Calculated properties

Q: What does HSE06 give for Ag3Cl2Br in P-6m2?
A: The calculated smallest direct gap is 2.056 eV.

Task: estimate the HSE06@PBE result for Si3Ge3N8 in Pm (+1.5% biaxial strain in the (010) plane).
Answer: calculated smallest direct gap 4.362 eV